Simulation summary

Task: estimate the DFT-r2SCAN result for silver incorporated on the hafnium sublattice in monoclinic hafnium dioxide (N↑ − N↓ equivalent to 0 μB at q = +1 and 1 μB at q = 0) (remark: one charge is never the lowest (negative U)).
Answer: mass-weighted displacement ΔQ between the charge states (+1/0) 4.15 amu^½ Å and largest displacement of an atom between the charge states (+1/0) 0.63 Å